Calculated properties

(-201) twin interface in monoclinic ZrO<sub>2</sub> by r²SCAN (remark: from thin grains and few k-points, so it can be tenths of an eV off) → highest occupied level relative to the bulk valence band maximum -0.04 eV, lowest unoccupied state relative to the bulk CB minimum 0.03 eV